a mean-field microkinetic model on r2SCAN+rVV10//rev-vdW-DF2 (worse than guessing on published processes) gives thermal ALD of Ru on Ru(10-15) using Ru(Me-amd)2(CO)2 and N2H4 (doses: 10 Pa for 2 s then 100 Pa for 10 s, with 5 s purges, Me-amd: N,N'-dimethylacetamidinate) (remark: this model missed its lab check; every site acts as a step edge in the model; the precursor already loosens a ligand as it lands; the model has no sink for the precursor's carbon, so any that stays limits growth; no growth of Ru, with solid C favoured; that may be false, as this functional puts deposition too far uphill) a net Ru growth per cycle (200 °C) of 0.013 atoms/nm².